DFT results

Compound & Space group & System & Theory & Remark & Formation energy with Fermi level in mid gap [eV] \\
\hline
InGaN2 & I-42d & Ga on In's site, in equilibrium with the phases into which the crystal would decompose & r²SCAN with HSE06 band edges & - & 0.17 \\
Ag2MgSnS4 & P-42m & Mg on Sn's site, in the growth that favours it most & r²SCAN with HSE06 band edges & further charges may be stable & 1.47 \\
tetragonal MgSe2Zn & I-42d & Tb substituting for Zn, defect formation energy minimized over growth conditions & r²SCAN+rVV10 with HSE06 band edges & further charges may be stable & 1.01 \\
SrMgGe & Pnma & Ge vacancy, in the growth that favours it most & r²SCAN with HSE06 band edges & - & 1.28 \\